According to GGA-PBEsol, a hafnium substitutional on tin in kesterite SnZnCuAgSe$_{4}$ (1 out of 4) has a ΔE$_{sub}$ of -1.81 eV.
At the r²SCAN+D3(BJ)+SOC level, a zinc substitutional on gallium in Ga$_{2}$Au$_{2}$Y (I4/mmm, No. 139) (1 out of 10) (remark: doubtful: it includes the strain energy of another functional's geometry) shows a ΔE$_{sub}$ of 0.18 eV.